1. tetragonal Zr$_3$Pd$_4$Bi$_4$ [I$\bar{4}$2m, tetragonal]: r2SCAN meta-GGA mean phonon frequency (Zr) 160 cm-1, mean phonon frequency (Pd) 140 cm-1, mean phonon frequency (Bi) 97 cm-1
2. cubic CdZn$_3$Se$_4$ [P$\bar{4}$3m, cubic], hole carriers: r²SCAN+SOC Seebeck coefficient at 900 K (doping 1e+18 per cm³) 686 μV/K, Seebeck coefficient at 900 K (doping 1e+19 per cm³) 488 μV/K, Seebeck coefficient at 900 K (doping 1e+20 per cm³) 296 μV/K, Seebeck coefficient at 900 K (doping 1e+21 per cm³) 139 μV/K
3. monoclinic SrGeV$_2$O$_8$ [C2/c, monoclinic]: r2SCAN meta-GGA electron Frohlich coupling 5.38, electron polaron binding 364 meV, hole Frohlich coupling 6.35, mean longitudinal polar phonon 63 meV
4. MgZnO2 [Pmc21], holes: PBEsol on HSE06 bands+SOC highest phonon energy 83 meV
5. perovskite barium hafnium sulfide: r2SCAN meta-GGA electron Frohlich coupling 1.82, electron polaron binding 59 meV, electron polaron mass 0.86 m_e, hole Frohlich coupling 1.93, hole polaron binding 64 meV, hole polaron mass 1.0 m_e
6. orthorhombic Sr$_2$ZnSbP [Cmc2$_1$, orthorhombic], temperature: 600 K: r²SCAN+rVV10 frequency below which heat is carried (50%) 42 cm-1, frequency below which heat is carried (90%) 108 cm-1
7. monoclinic LuY$_3$O$_6$ [C2, monoclinic]: r2SCAN meta-GGA vibrational free energy (50 K) 59 meV/atom, vibrational free energy (100 K) 58 meV/atom, vibrational free energy (200 K) 49 meV/atom, vibrational free energy (298 K) 31 meV/atom, vibrational free energy (600 K) -59 meV/atom, vibrational free energy (1000 K) -235 meV/atom
8. orthorhombic PdPtS$_2$ [Pmmm, orthorhombic], n-type carriers: r²SCAN+SOC (remark: The undoped crystal's own electrons and holes change the coefficient by 10 μV/K or more up to 10¹⁹ per cm³ at 300 K, up to 10²⁰ at 600 K and up to 10²⁰ at 900 K, and the second set's often at heavier doping and lower temperature too. Those values, of which some even have their sign reversed, hang on the gap, and on giving electrons and holes the same relaxation time. r2SCAN usually makes a gap too narrow. HSE06 gives these bands a gap of 0.96 eV) Seebeck coefficient at 900 K (doping 1e+18 per cm³) 2 μV/K, Seebeck coefficient at 900 K (doping 1e+19 per cm³) -15 μV/K, Seebeck coefficient at 900 K (doping 1e+20 per cm³) -132 μV/K, Seebeck coefficient at 900 K (doping 1e+21 per cm³) -101 μV/K
9. orthorhombic Ca$_2$CuCoN$_2$ [Pmmm, orthorhombic], temperature: 600 K: r2SCAN meta-GGA lattice thermal conductivity 8.5 W/(m K), isotopically pure lattice thermal conductivity 8.5 W/(m K), lattice thermal conductivity in 100 nm grains 7.2 W/(m K), lattice thermal diffusivity 3.2 mm²/s, isochoric heat capacity 2.61 MJ/(m³ K), heat capacity weighted anharmonic linewidth percent of frequency 3.0
10. BaCu2SnSe4 [Ama2]: r²SCAN and r²SCAN+rVV10 electronic permittivity 8.66, ionic permittivity 3.65, refractive index 2.94, birefringence 0.322, reflectance below the gap 0.243, electronic polarisability 35.8 Å³ per formula unit
11. SrBi2O6 [P63/mcm], at 300 K: r2SCAN meta-GGA median speed (heat carriers along the worst direction) 1.4 km/s, median lifetime (heat carriers along the worst direction) 16 ps
12. tetragonal MgZr$_4$Rh [P4/mmm, tetragonal]: r2SCAN meta-GGA phonon-limited resistivity at 300 K 45 μΩ cm